{"compound": "reaction MoCp(CO)2(NO)* → Mo(CO)2(NO)* + (Cp)* on Mo(321) precovered with 10.8 H per nm²", "system": "A = 1.67 nm²", "method": "optB88-vdW//rev-vdW-DF2", "remark": "the same calculation in rev-vdW-DF2 missed its lab check on clean surfaces' barriers; the barrier may be far too high, as the path may not begin at the reactant's lowest pose; only an estimate, as no saddle converged", "Ea,app (from the gas-phase reactant) [eV]": -1.62}
{"compound": "bixbyite indium oxide", "system": "substitutional Mg impurity at the In site (Mg_In), In sublattice position coordinated by 6 O atoms, mean separation 2.19 Å, total spin magnetization 1 μB (charge state 0), 0 μB (charge state -1), metastable state of the -1 defect", "method": "HISS", "remark": "the same atoms are lower as another defect; such values missed their lab check", "FWHM at 0 K of the luminescence from electron capture by a centre of charge 0 [eV]": 0.56}
{"compound": "Pt_Ru substitutional defect in amorphous Ru37Ta37N26", "system": "averaged over the different sites", "method": "PBEsol on r2SCAN geometries", "remark": "not checked against measurements; a learned potential made the glass; only 1 site gave a value; sites were chosen for an easy hop of the host's atom", "dopant–vacancy pair binding energy, adjacent Ru vacancy, positive if attractive [eV]": 0.11, "activation energy offset from ruthenium self-diffusion by vacancy hopping (migration energy difference minus vacancy binding energy) [eV]": -0.53}
{"compound": "Ir-Al compound IrAl", "space_group": "Pm-3m", "system": "freestanding [100]-oriented nanowire, 2.44 nm in diameter,, 104-atom Al52Ir52 repeat unit", "method": "DFT (r2SCAN)", "N(EF) [states/(eV atom)]": 0.219}
{"compound": "decomposition of NH3* to NH2* and H* on the Sc/Si-terminated (010) surface of ScSi indexed with c < a < b", "method": "rev-vdW-DF2", "TS N···H distance (bond cleavage) [Å]": 1.57, "abs(ν_imag) at the TS, rigid slab [cm^-1]": 1154, "net adsorbate charge at the transition state from Bader analysis [e]": -0.64, "ZPE correction to Ea,fwd [eV]": -0.23}
{"compound": "silicon-I", "system": "S-N pair (S_Si–N_Si), charge 0, spin 1/2, about C3v symmetry, nucleus: Si with 4 Si at 2.36 to 2.37 Å, 5.92 Å from the atom with the most spin, mean of 6 alike", "method": "hybrid DFT (HSE06)", "remark": "the cell is far too small for this state; sensitive to the k-mesh", "site spin magnetisation (Voronoi-cell integration) [electrons]": 0.008, "integrated s spin density inside the atomic PAW sphere [electrons]": 0.002, "l = 1 component of the spin population in the atom's PAW sphere [electrons]": 0.001}
{"compound": "monoclinic hafnium oxide", "space_group": "P21/c", "system": "H-S pair (H_i–S_O), charge 0, spin 1/2, on the O site with 3 Hf at a mean 2.08 Å, about C1 symmetry, nucleus: H with 1 S at 1.84 Å and 2 Hf at 1.98 to 2.36 Å, part of the defect and with the most spin", "method": "PBEsol on HSE06 geometries", "remark": "this charge is never the stable one", "isotropic hyperfine constant a of the ¹H nucleus [MHz]": 548, "¹H dipolar hyperfine coupling T (A∥ = a_iso + 2T) [MHz]": 7.16, "site spin magnetisation (Voronoi-cell integration) [electrons]": 0.338}
{"compound": "bilayer of ZrSSe (S-Zr-Se from the bottom) on ZrSSe (Se-Zr-S from the bottom) in AcB AcB stacking", "system": "stacking sequence read from the bottom up, capital letters denote anions", "method": "rev-vdW-DF2", "remark": "not checked against measurements", "computed Eg [eV]": 0.56}
{"compound": "SiCl4/CoSi(100) (Co/Si termination, Cp precoverage 1.9 nm⁻²)", "system": "A = 1.56 nm²", "method": "RPBE//rev-vdW-DF2", "remark": "the same calculation in rev-vdW-DF2 missed its lab check on clean surfaces", "adsorption energy E_ads (negative = bound) [eV]": 0.35}
{"compound": "a-In-Zn-O (cation ratio In:Zn = 1:2)", "system": "In atom (bonded to 5 O; to 6 O without the defect; 3.56 Å from the defect) at an O vacancy (charge +2; the missing O was bonded to 2 In and 2 Zn; nearest metals Zn at 1.7 Å, In at 2.2 Å, In at 2.3 Å, Zn at 2.9 Å and Zn at 3.2 Å)", "method": "LAK on r2SCAN geometries", "remark": "such values missed their lab check, which had only other elements; a learned potential made the glass", "C_Q (e²qQ/h) of ¹¹⁵In [MHz]": 231}
{"compound": "amorphous Ga-Zn oxide (Ga:Zn = 1:1)", "system": "O atom (of a hydroxyl; neighbours Zn at 1.92 Å (which has 4 O), Zn at 2.11 Å (4 O), Zn at 2.21 Å (4 O); H at 0.976 Å; 0.98 Å from the defect) at interstitial H (charge +1; as a hydroxyl; nearest metals Zn at 2.4 Å, Zn at 2.4 Å, Zn at 2.4 Å, Zn at 2.7 Å and Ga at 2.7 Å), 1 eV broadening, energy scale calibrated to ZnO's measured peak", "method": "r2SCAN with a full core hole", "remark": "such values missed their lab check; a learned potential made the glass", "leading-edge position of the O K-edge XAS at σ_abs = 0.25 Mb [eV]": 533.64, "centre of gravity of the oxygen K-edge X-ray absorption spectrum over 528–548 eV [eV]": 539.20, "oxygen K-edge absorption peak energy (1st of 2 peaks) [eV]": 535.9, "photon energy of O K-edge absorption peak 2 of 2 [eV]": 538.6}
{"compound": "Cu_In-H complex near the a-HfO2/a-In2O3 interface", "system": "within non-crystalline In2O3, 3.2 Å from interface no. 1", "method": "DFT (r2SCAN)", "remark": "one site in one model; its depth differs with its charge; this method missed its lab check", "O–H separation at charge state +3 [Å]": 0.981, "harmonic O-H stretch wavenumber, charge state +3 [cm^-1]": 3394, "anharmonic O-H stretch wavenumber, charge state +3 [cm^-1]": 3106, "harmonic ω(O-D) at charge state +3 [cm^-1]": 2471, "anharmonic O-D LVM wavenumber, q = +3 [cm^-1]": 2319}
{"compound": "planar-constrained hexagonal h-AlN with 16.7% of the cations replaced by Mg and 16.7% by Ti", "system": "εxx = εyy = -3% referred to the wurtzite phase's (0001) plane, one SQS realization, Al32Mg8Ti8N48", "method": "r2SCAN+rVV10", "effective coordination number of N": 3.3, "average bond length lav of N [Å]": 1.802}
{"compound": "aqueous-phase reaction of F⁻ with the zirconium silicate model cluster SiF3–OZr(OH)3 that breaks the Si–O bond", "system": "3 additional explicit water molecules, 1 M etchant, associative mechanism", "method": "PBE0-D3(BJ)/SMD//B3LYP-D4", "remark": "this method missed its lab check; the metal has fewer neighbors than in many solids, so may react far more easily than its film; the metal may hold too few waters; forms with a further bridge, which can be much lower, were left out", "activation free energy at 25 °C (largest rise from the reactants or any earlier minimum) [kJ mol⁻¹]": 38.8, "per-bond log10 TST rate (rate in s⁻¹) for 1 M etchant at T = 25 °C": 6.0}
{"compound": "reaction SiH2Cl2* → SiH2Cl* + Cl* on Si-terminated NiSi2(111) precovered with 1.7 PF3 per nm²", "system": "A = 1.15 nm²", "method": "r2SCAN+rVV10//rev-vdW-DF2", "remark": "the same calculation in rev-vdW-DF2 missed its lab check on clean surfaces' barriers; any barrier to entering the layer is left out; only an estimate, as no saddle converged", "Ea,app (from the gas-phase reactant) [eV]": 0.22}
{"compound": "gaseous Mn(OH)(Me-amd)", "system": "name: (N,N'-dimethylacetamidinato)(hydroxo)manganese", "method": "ωB97M-V//ωB97X-D3(BJ)", "remark": "spin-contaminated", "nitrogen 2p content of the orbital vacated by vertical electron removal [%]": 85, "hydrogen 1s content of the orbital vacated by vertical electron removal [%]": 10, "r_rms of the orbital vacated on vertical ionisation [Å]": 1.8}
{"compound": "amorphous phase of In-Ga-Zn-O with 2:1:1 cation stoichiometry", "system": "O atom (bonded to 3 Ga; 3.30 Å from the defect) at an O vacancy with one H 3.1 Å away (charge -1; as H on metal; the missing O was bonded to 1 Ga and 2 Zn; the metals nearest to the vacant site are Zn at 1.6 Å, Ga at 1.6 Å, Zn at 2.2 Å, Zn at 2.6 Å and In at 3.3 Å)", "method": "DFT (r2SCAN)", "remark": "not checked against measurements; a learned potential made the glass; the structure isn't a minimum in HSE06; it may ionize in a larger cell; metals trap two of the electrons, and in HSE06 such forms are almost never as stable as charge +1; without the cell's charged background, about 0.2 eV higher per unit of positive charge; with the core hole its sign may differ", "initial-state O 1s core-level binding energy shift relative to the O average in the defect-free film [eV]": 0.29, "defect-induced initial-state shift in the O 1s binding energy of the same atom [eV]": -0.10}
{"compound": "VSi2", "space_group": "P6222", "system": "interstitial N, under 1 bar of N2, if no compound forms", "method": "r2SCAN+rVV10 on rescaled r2SCAN geometries", "remark": "not checked against measurements", "log10 of the equilibrium concentration of dissolved N in atoms per host atom at 100 °C": -27.3, "log10 of the equilibrium concentration of dissolved N in atoms per host atom at 400 °C": -17.3, "log10 of the equilibrium concentration of dissolved N in atoms per host atom at 800 °C": -12.6}
{"compound": "clean Cu2O(111) surface", "system": "reaction Cu* + NbCl5(g) → [1 Nb in Cu's place, with 4 Cl adsorbed]* + CuCl(g) at a top Cu atom (originally bonded to 1 O), cell area 1.24 nm²", "method": "r2SCAN+rVV10", "remark": "not checked against measurements; a state may be metastable; another spin state is close in energy; its electronic state is in doubt", "conversion-step reaction energy (negative = exothermic) [eV]": -2.57}
{"compound": "cleavage of the Si–O bond by aqueous HF2⁻ in the SiH(GeH3)2-OH cluster model of SiGe", "system": "3 additional explicit water molecules, 1 M etchant, associative mechanism", "method": "r2SCAN-D4/SMD//B3LYP-D4", "remark": "this method missed its lab check", "activation free energy at 25 °C (largest rise from the reactants or any earlier minimum) [kJ mol⁻¹]": 46.5, "per-bond log10 TST rate (rate in s⁻¹) for 1 M etchant at T = 25 °C": 4.7}
{"compound": "tetragonal SrTiO3", "space_group": "I4/mcm", "system": "Al on Ti's site next to interstitial H, charge +1, spin 1/2, about C1 symmetry, nucleus: Ti with 6 O at 1.84 to 2.17 Å, 2.17 Å from the atom with the most spin", "method": "r2SCAN on HSE06 geometries", "remark": "some of the distortion may be the host's own; in a test radical the isotropic part was over 25% off the all-electron value", "⁴⁷Ti isotropic hyperfine coupling constant [MHz]": 1.50, "dipolar hyperfine constant T for ⁴⁷Ti (A∥ = a_iso + 2T) [MHz]": -0.24}
{"compound": "alpha-alumina", "system": "vacancy-C pair (V_O–C_O), μ_tot(q = -1) = 1 μB, μ_tot(q = -2) = 0 μB, q = -1 in a metastable atomic configuration", "method": "hybrid DFT (HSE06)", "ε(−1/−2) − Ev [eV]": 4.83, "Ec − ε(−1/−2) [eV]": 3.28}
{"compound": "gaseous PH2(OtBu)", "system": "name: (tert-butoxy)phosphine", "method": "binary-encounter-Bethe (BEB) theory on G0W0 levels//ωB97X-D3(BJ)", "remark": "not checked against measurements", "peak position of the electron-impact ionization cross section [eV]": 74}
{"compound": "a single Pt adatom on bare TaC(100)", "method": "r2SCAN+rVV10", "remark": "this method missed its lab check on barriers", "hopping diffusion barrier E_hop along the lowest-barrier direction [eV]": 0.374}